Simulation summary

Crystal, Symmetry, System, Theory, Result
trigonal ordered Sn0.125Ge0.75Si0.125, "P3m1, trigonal", 1 GPa, r²SCAN, lowest optical-branch frequency at the BZ center (negative for an imaginary mode) 45.14 1/cm
SrCaO2, R-3m, -4.5% biaxial strain in the (11-20) plane, GGA-PBEsol, "lowest optical-branch frequency at the BZ center (negative for an imaginary mode) 146.5 1/cm; κl,avg (300 K) 10.64 W m-1 K-1; lattice thermal conductivity perpendicular to the c axis at 300 K 10.62 W m-1 K-1; lattice thermal conductivity parallel to c (300 K) 10.68 W m-1 K-1; average lattice thermal conductivity of the isotopically pure crystal at 300 K 10.72 W m-1 K-1"